compound & symmetry & system & theory & remark & result \\
\hline
IrPt3Rh4 & No. 166 & - & optB88-vdW & - & electronic density of states near the Fermi level (within about 0.2 eV) 1.639 states/eV per atom \\
Mo2CoB2 & Immm & +0.5% biaxial strain in the (001) plane & DFT-r2SCAN & - & electronic density of states near the Fermi level (within about 0.2 eV) 0.521 states/eV per atom; strain energy per atom 1.041 meV/atom; mean in-plane stress σ∥ (positive = tensile) 3.278 GPa \\
Ni5Al3 & No. 65 & +1% equibiaxial strain in (100) & OFR2 & - & electronic density of states near the Fermi level (within about 0.2 eV) 0.506 states/eV per atom; strain energy per atom 1.318 meV/atom; mean in-plane stress σ∥ (positive = tensile) 1.693 GPa \\
Ge2SiC & P-4m2 & at 3 GPa & DFT-HSE06 & - & electronic density of states near the Fermi level (within about 0.2 eV) 0.013 states/eV per atom \\
MgAu3In2 & P-3m1 & on the lattice of MgRh3In2 & DFT-PBEsol & - & electronic density of states near the Fermi level (within about 0.2 eV) 0.278 states/eV per atom; intraband plasma frequency ωp (isotropic average) 8.075 eV; ωp (basal plane) 8.103 eV; ωp ∥ c 8.018 eV; direction-averaged ρλ 9.671 10⁻¹⁶ Ω m²; product of resistivity and electron mean free path in the ab plane 9.549 10⁻¹⁶ Ω m² \\
LaScGa2 & No. 225 & - & DFT-HSE06 & - & electronic density of states near the Fermi level (within about 0.2 eV) 0.370 states/eV per atom; average Fermi velocity 6.449 10⁵ m/s \\
YCuP2 & No. 119 & - & WC & - & electronic density of states near the Fermi level (within about 0.2 eV) 0.277 states/eV per atom; average Fermi velocity 4.592 10⁵ m/s \\
Sc2RuCo & Fm-3m & - & DFT-PBEsol & doubtful: the average over energy may be far from the value at the Fermi level itself, and can even change the other way & electronic density of states near the Fermi level (within about 0.2 eV) 0.606 states/eV per atom \\
VCuAu2 & No. 119 & - & HSE12s & not the ground state & electronic density of states near the Fermi level (within about 0.2 eV) 0.394 states/eV per atom; near-EF spin polarization 25.08 %; largest local spin magnetic moment μ_spin 2.951 μ_B \\
VAlC2 & P3m1 & - & TM & - & electronic density of states near the Fermi level (within about 0.2 eV) 0.347 states/eV per atom; average Fermi velocity 3.395 10⁵ m/s \\
hexagonal ZrO & P-62m & +5.4% shear strain between [0001] and [1-100] & DFT-HSE06 & - & electronic density of states near the Fermi level (within about 0.2 eV) 0.018 states/eV per atom; strain energy per atom 16.77 meV/atom; tangential stress 7.815 GPa \\
Rh3CuAl4 & P4/mmm & - & DFT (LDA) & - & electronic density of states near the Fermi level (within about 0.2 eV) 0.231 states/eV per atom \\
HfCuGe & No. 187 & with the lattice vectors of HfCuSn & r²SCAN+rVV10+SOC & - & electronic density of states near the Fermi level (within about 0.2 eV) 0.410 states/eV per atom \\
CaLaZnCu & P3m1 & - & HSE03+SOC & - & electronic density of states near the Fermi level (within about 0.2 eV) 0.778 states/eV per atom \\
CuAg4In3 & No. 187 & with the lattice vectors of AuAg4In3 & HSEsol & doubtful & electronic density of states near the Fermi level (within about 0.2 eV) 0.301 states/eV per atom \\
Zn2AgB & R3m & - & DFT-HSE06 & doubtful: the k-mesh, or the interpolation on it, may be too coarse & electronic density of states near the Fermi level (within about 0.2 eV) 0.277 states/eV per atom; average Fermi velocity 8.221 10⁵ m/s \\
VGeAs & No. 107 & - & HSEsol & - & electronic density of states near the Fermi level (within about 0.2 eV) 0.197 states/eV per atom; average Fermi velocity 3.320 10⁵ m/s \\
Hf3Al2B4 & No. 155 & +1.6% uniaxial strain parallel to [1-100] & HISS & - & electronic density of states near the Fermi level (within about 0.2 eV) 0.106 states/eV per atom; strain energy per atom 3.186 meV/atom; uniaxial stress σ (positive in tension) 5.279 GPa \\
In2SbAlAs4 & No. 160 & - & DFT (LDA) & - & electronic density of states near the Fermi level (within about 0.2 eV) 0.146 states/eV per atom \\
Nb4Ta3Mo2 & P-3m1 & on the lattice of Nb4W3Mo2 & DFT-r2SCAN & - & electronic density of states near the Fermi level (within about 0.2 eV) 0.968 states/eV per atom \\
iridium monoboride & No. 109 & - & DFT (LDA) & - & electronic density of states near the Fermi level (within about 0.2 eV) 0.389 states/eV per atom; average Fermi velocity 3.423 10⁵ m/s \\
Ca2La4Pb2ON & No. 139 & - & DFT-r2SCAN & - & electronic density of states near the Fermi level (within about 0.2 eV) 0.647 states/eV per atom \\
InCrO2 & No. 166 & - & PBEsol+SOC & - & electronic density of states near the Fermi level (within about 0.2 eV) 0.243 states/eV per atom; largest local spin magnetic moment μ_spin 2.792 μ_B; largest orbital moment magnitude on any atom 0.032 μ_B \\
TiCuZnCd & No. 47 & - & DFT-r2SCAN & - & electronic density of states near the Fermi level (within about 0.2 eV) 0.693 states/eV per atom \\
Heusler ZrPd2Al & No. 225 & - & WC & - & electronic density of states near the Fermi level (within about 0.2 eV) 0.688 states/eV per atom; average Fermi velocity 3.938 10⁵ m/s \\
CaAlF6 & No. 225 & +0.75% uniaxial strain parallel to [111] & TPSS & - & electronic density of states near the Fermi level (within about 0.2 eV) 1.419 states/eV per atom \\
TiZn3Ga3 & R-3m & - & DFT-HSE06 & - & electronic density of states near the Fermi level (within about 0.2 eV) 0.233 states/eV per atom \\
Pd3PtGe4 & No. 6 & - & DFT-r2SCAN & - & electronic density of states near the Fermi level (within about 0.2 eV) 0.250 states/eV per atom \\
Ge5C3 & No. 8 & ε_biax = +2% in the (001) plane, all other strains zero & DFT-r2SCAN & - & electronic density of states near the Fermi level (within about 0.2 eV) 0.084 states/eV per atom; strain energy per atom 10.05 meV/atom; mean in-plane stress σ∥ (positive = tensile) 5.378 GPa \\
LaZn2AlGe & Imm2 & - & DFT-PBEsol & - & electronic density of states near the Fermi level (within about 0.2 eV) 0.366 states/eV per atom; Voigt–Reuss–Hill shear modulus 44.98 GPa; VRH Young's modulus 114.3 GPa; intraband plasma frequency ωp (isotropic average) 3.065 eV; direction-averaged ρλ 27.03 10⁻¹⁶ Ω m²; isotropic Poisson ratio (VRH) 0.270 \\
HgCd2Sn2Te5 & No. 44 & with the lattice vectors of HgPb2Sn2Te5 & DFT-HSE06 & - & electronic density of states near the Fermi level (within about 0.2 eV) 0.225 states/eV per atom \\
Ta2GaC MAX phase & No. 194 & +2.4% uniaxial strain parallel to [1-100] & DFT-PBEsol & - & electronic density of states near the Fermi level (within about 0.2 eV) 0.401 states/eV per atom; strain energy per atom 6.327 meV/atom; uniaxial stress σ (positive in tension) 6.146 GPa \\